DFT results

| compound | case | method | remark | ΔΦ [eV] |
|---|---|---|---|---|
| clean Pt(111) | ordered monolayer of the thiol C11H25NS (R-SH → RS* + ½ H2, R = 11-aminoundecyl), Γ = 4.28 molecules nm⁻², 2/cell | rev-vdW-DF2 | this kind of calculation missed its lab check; such changes were mostly too negative | -2.50 |